Simulation summary

Compound, Space group, System, Theory, Result
GeO6Si2, "C2, No. 5", +0.8% uniaxial deformation along [100], HSE03, calculated energy gap 6.4 eV
C3Hf2V, "C2/m, No. 12", -2% uniaxial deformation along [010], DFT-PBE, largest V–ligand distance in the first coordination shell 2.238 Å; average transverse strain 0.422 %
PdNiSi, F-43m, -, DFT-PBE, ΔE_f -0.2 eV atom⁻¹
V4Zn5, I4/mmm, -, DFT-r2SCAN, density of states within about 0.2 eV of the Fermi energy 0.657 states/eV per atom